First-principles data

Within r2SCAN+rVV10, the reaction NH3(g) → NH2* + H* (dissociative adsorption) at two neighbouring rebonded atoms at a step's foot (bare Si and bare Si) on clean Si(001)-(2×1) terraces separated by rebonded SB steps (periodic surface cell, 4.73 nm²) (remark: this method missed its lab check on barriers; its electronic state is in doubt; other bonds change too; the steps were kept buckled, though a level form with spins is lower in some methods) is found to have an activation energy from the adsorbed state of 0.62 eV, an E_TS relative to separated reactants of -1.05 eV and a ΔE‡_rev of 1.50 eV.
Within HSE06 on r2SCAN+rVV10 geometries, P42/nmc tetragonal HfO2, Al on 6.25% of cation sites, compensating O vacancies on 1.56% of O sites (coherent with the (111) plane of the polar phase at 0% biaxial strain, in its own most stable orientation, one SQS supercell (Hf30Al2O63)) (remark: not checked against measurements; the tetragonal cell is distorted, and is tetragonal only on average) is found to have a highest occupied energy level vs. that of the ferroelectric Pca2_1 film, aligned on the anions of -0.07 eV and a CBM relative to the polar Pca21 film's CBM, anion-aligned of 0.42 eV.
Within HSE06, one added water molecule (whole or as two hydroxyls) in amorphous In-Ga oxide (In:Ga = 1:1) (at a site beside a void where it rests at charge 0 as two hydroxyls, with O bonded to In at 2.12 Å, In at 2.17 Å, and O bonded to Ga at 1.99 Å, Ga at 2.09 Å, In at 2.27 Å, Fermi level at the conduction band minimum, against water vapour) (remark: a learned potential made the glass; not checked against measurements, and a related check on crystals missed; without dispersion; one site in one model; includes a lasting rearrangement of the glass) is found to have a formation energy at charge 0 of -0.52 eV.
the reaction dmap* + H2O* → Hdmap* + OH* on Ni(111) (Hdmap: 1-dimethylamino-2-propanol, dmap: 1-dimethylamino-2-propoxide) was studied in rev-vdW-DF2 (remark: this method missed its lab check), where its transition-state energy relative to the separately adsorbed reactants equals 0.47 eV.
Interstitial H in VSi2 in P6222 (another low site, H next to 2 V and 2 Si, 1.62 Å from the nearest ideal Si site) was studied in r2SCAN, where its lowest of the three local vibrational mode energies of H (host atoms fixed) equals 129 meV, its H vibrational energy ħω (middle of three modes, frozen host lattice) equals 137 meV and its highest of the three localised-mode energies of hydrogen (frozen host) equals 186 meV.
sphalerite-type AlN with Zn and Ti occupying 25% and 25% of the cation sublattice, respectively (unstressed, disorder represented by a single Al24Zn12Ti12N48 quasirandom cell) was studied in r2SCAN+rVV10, where its mean net Bader charge of Al equals 2.49 e, its mean net Bader charge of Ti equals 2.02 e, its mean net Bader charge of Zn equals 1.09 e and its mean net Bader charge of N equals -2.02 e.
Within rev-vdW-DF2, the dissociation of adsorbed CH3CH(CH3)OH into adsorbed CH3C(CH3)OH and H on CO-precovered Rh(111) (9.9 CO per nm²) (cell cross-section 1.01 nm^2) (remark: this method missed its lab check on clean surfaces' barriers; the barrier may be too low, as DFT didn't follow the whole path) is found to have an E_a from the adsorbed reactant of 0.65 eV.
CCHCHCC adsorbed on Al-terminated RuAl(100) was studied in rev-vdW-DF2 (remark: this method missed its lab check), where its ΔE_f [CH4(g)/H2(g) reference] equals 7.57 eV.
vacancy-compensated Lu-doped Pca2₁ ZrO2, Lu on 6.25% of cation sites and vacancies on 1.56% of O sites ((111) layer biaxially strained by -2%, one Zr30Lu2O63 quasirandom cell, no configurational averaging) was studied in PBEsol (remark: not checked against measurements), where its computed band gap (counting any defect levels) equals 3.29 eV.
Within r2SCAN-D4//ωB97X-D3(BJ), the gas-phase ion-pair formation e⁻ + TiCp(OH)3 → Ti(OH)3⁺ + Cp⁻ + e⁻ (remark: not checked against measurements) is found to have a 0 K thermochemical limit for the reaction of 8.50 eV.
Within PBE0-D3(BJ)//ωB97X-D3(BJ), the gas-phase dissociation nPrNH2 → C2H5 + CH2NH2 (parent molecule: propylamine) (remark: not checked against measurements) is found to have a bond dissociation energy (BDE) at 0 K of 3.27 eV.
Within ωB97M-V/C-PCM//B3LYP-D4, F⁻-induced Ge–Si bond scission in the SiGe model cluster GeH(GeH3)(SiH3)-SiH3 in water (plus 3 explicit H2O, etchant conc. 1 M, proceeding directly with no adduct on a path other than the lowest found) (remark: this method missed its lab check; rough, as a constrained structure stands in for a saddle; ωB97M-V's barriers for Ge and SiGe are far above those from measured etch rates) is found to have a Δ‡G at 25 °C (greatest increase from the reactants or any preceding local minimum) of 175.6 kJ/mol.
The reaction Mo(C6H6)2 → Mo(C6H6)* + C6H6 at a full inhibitor layer of acetic acid (bound by AcOH + OH* → C2H3O2* + H2O; 5.4 per nm²), less one molecule per cell, on non-crystalline Al2O3 with 7.2 surface OH groups per square nanometer (simulation cell cross-section 1.11 nm²) was studied in r2SCAN+rVV10 (remark: not checked against measurements; a structure isn't fully relaxed; one patch of a glass that a learned potential made; the reference layer relaxed to a lower form; the separated products may be too high; the slab has a lower form), where its ΔE_rxn (separated reactants → separated products) equals 2.23 eV.
the gas-phase reaction TiCp2H2 → TiCp2H + H was studied in ωB97M(2)//PBE0-D3(BJ) (remark: not checked against measurements), where its bond dissociation enthalpy at 298 K equals 232.7 kJ/mol.
Within r2SCAN+rVV10, rutile-phase TiO2 doped substitutionally with 1 Al in place of Ti and interstitially with 1 H per 8 formula units (most stable configuration found, (001)-oriented film, -2% in-plane biaxial strain, P1 symmetry) (remark: not checked against measurements) is found to have an average Al–ligand bond length of 1.902 Å, a minimum bond length around Al of 1.889 Å, an ECoN(Al) of 6, a largest Al displacement magnitude u_max from ideal positions of 0.03 Å, an average Ti–ligand bond length of 1.935 Å and a minimum bond length around Ti of 1.832 Å.
An O atom (neighbours Ga at 1.83 Å (which has 4 O), Ga at 1.91 Å (3 O), Zn at 1.95 Å (4 O); 2.62 Å from the defect) at interstitial H (charge -1; as H on metal; nearest metals Ga at 1.6 Å, Zn at 2.4 Å, Ga at 3.0 Å, Ga at 3.2 Å and Zn at 3.3 Å) in amorphous Ga-Zn oxide (Ga:Zn = 1:1) was studied in r2SCAN ΔSCF (remark: not checked against measurements; a learned potential made the glass; usually not the lowest form at this charge; without the cell's charged background, about 0.2 eV higher per unit of positive charge), where its oxygen 1s core-level binding energy minus its mean value in the film without defects equals 0.02 eV.